DFT results

Tl-1201 (Ba2CuO5Tl), +1% biaxial strain in the (001) plane / PBE (remark: doubtful) / N(E) within ~0.2 eV of EF: 0.691 states/eV per atom